With optPBE-vdW, we obtain for TaSi2 [P3212] an electronic density of states near the Fermi level (within about 0.4 eV) of 0.299 states/eV per atom.
Calculations on a neutral Ge vacancy (site 3 of 4) in Ge2Si3C2 [Cm] (42-atom cell) with r2SCAN+SOC yield an electronic density of states near the Fermi level (within about 0.4 eV) of 0.202 states/eV per atom.